Simulation summary

Task: estimate the PBE0 result for CdHgSSe [#119] (remark: doubtful: it includes the strain energy of another functional's geometry).
Answer: energy difference ΔE with respect to the Pmm2 ordered configuration -0.437 meV per atom

Task: estimate the WC result for Hg2Ge2SeS [Fmm2] (remark: doubtful: it includes the strain energy of another functional's geometry).
Answer: energy difference ΔE with respect to the Pmm2 ordered configuration -3.385 meV per atom

Q: What does Stillinger-Weber (force field) give for orthorhombic Cd4SSeTe2 [Fmm2]?
A: The energy difference ΔE with respect to the Pmm2 ordered configuration is -0.791 meV per atom.

Task: estimate the vdW-DF-C09 result for HgMg<sub>2</sub>SeTe<sub>3</sub>Zn [#38] (remark: doubtful: it includes the strain energy of another functional's geometry).
Answer: energy difference ΔE with respect to the Pmm2 ordered configuration -20.71 meV per atom

Task: estimate the MACE-MPA-0 (machine-learned potential) result for BCCoSc [#6] (33% unlike-species pairs, Pm ordering).
Answer: energy difference ΔE with respect to the Pmm2 ordered configuration -22.04 meV per atom

Task: estimate the r²SCAN0 result for AlGaS<sub>2</sub>Te [#9] (remark: doubtful: it includes the strain energy of another functional's geometry).
Answer: energy difference ΔE with respect to the Pmm2 ordered configuration 0.179 meV per atom

Task: estimate the r²SCAN+D3(BJ) result for BeZnSeTe [I-4m2].
Answer: energy difference ΔE with respect to the Pmm2 ordered configuration 6.855 meV per atom

Task: estimate the HSE06 hybrid DFT result for Au<sub>6</sub>TiY [#1] (67% unlike-species pairs, P1 ordering) (remark: doubtful: it includes the strain energy of another functional's geometry).
Answer: energy difference ΔE with respect to the Pmm2 ordered configuration 7.920 meV per atom

Q: What does rev-vdW-DF2 give for N<sub>4</sub>Nb<sub>3</sub>Ta [#15] (remark: doubtful: it includes the strain energy of another functional's geometry)?
A: The energy difference ΔE with respect to the Pmm2 ordered configuration is -1.738 meV per atom.